Computed values

Task: estimate the DD-PBE0 on HSE06 geometries result for a pair made of magnesium incorporated on the aluminum sublattice and zirconium incorporated on the aluminum sublattice (Mg_{Al}–Zr_{Al}) in w-aluminum nitride (charge +1, spin 1/2, about Cs symmetry, nucleus: N with 3 Al at 1.91 Å and 1 Mg at 2.18 Å, with the most spin).
Answer: ¹⁴N isotropic hyperfine coupling constant 16.4 MHz, axial part b of the ¹⁴N hyperfine interaction (A∥ = a_iso + 2b) 30.9 MHz, ¹⁴N nuclear quadrupole coupling constant 5.14 MHz and Voronoi spin population of the atom 0.649 electrons